* a-InGaZnO4 (low density, 5.53 g/cc), O atom (bonded to 3 In; 3.61 Å from the defect) at interstitial H (charge -1; as a hydroxyl; nearest metals Ga at 2.4 Å, In at 2.6 Å, In at 2.8 Å, Ga at 2.8 Å and In at 2.8 Å): r2SCAN meta-GGA (remark: not checked against measurements; a learned potential made the glass; the structure isn't a minimum in HSE06; metals trap two of the electrons, and in HSE06 such forms are almost never as stable as charge +1; includes a lasting rearrangement of the glass; without the cell's charged background, about 0.2 eV higher per unit of positive charge; with the core hole its sign may differ) initial-state O 1s core-level shift (CLS) from the mean O binding energy in the defect-free film -0.89 eV, O 1s binding energy shift in the initial-state approximation, relative to the same atom without the defect -0.59 eV